r²SCAN gives YSc3Al8 (space group P3m1) a mean net atomic charge of Y from Bader analysis of 1.37 e, a mean net atomic charge of Sc from Bader analysis of 1.36 e and a mean net atomic charge of Al from Bader analysis of -0.68 e.

r²SCAN predicts that LaAg6In6 (space group Immm) (remark: metallic, and in good metals electrons carry most of the heat) has a ratio of bulk modulus to shear modulus of 2.07, a P-wave velocity VP of 3.80 km s⁻¹, a transverse elastic wave velocity vt of 2.06 km s⁻¹, a Debye sound velocity vD of 2.30 km s⁻¹, a Debye temp. of 247 K and a κL,min of 0.57 W m⁻¹ K⁻¹.